Compound & System & Functional & Remark & Average Born effective charge of Mg along the a axis [e] & Average Born effective charge of Mg along the b axis [e] & Mean cc component of the Born effective charge tensor of Mg [e] & Average Born effective charge of Li along the a axis [e] & Average Born effective charge of Li along the b axis [e] & Mean cc component of the Born effective charge tensor of Li [e] \\
\hline
(Sc, Li)-codoped rock-salt MgO (1 Sc and 1 Li replacing Mg, 16 formula units) & lowest-energy config. found, stress = 0, SG I4/mmm, pseudocubic a ≤ b ≤ c & PBEsol on r2SCAN+rVV10 geometries & not checked against measurements & 1.98 & 1.98 & 1.97 & 1.08 & 1.08 & 1.22 \\